Q: What does LDA give for Ba2N6BrCl [Pm] (remark: doubtful: it includes the strain energy of another functional's geometry)?
A: The excess enthalpy over a mechanical mixture of P21/m BaN3Cl and P21/m BaN3Br is 4.309 meV atom⁻¹.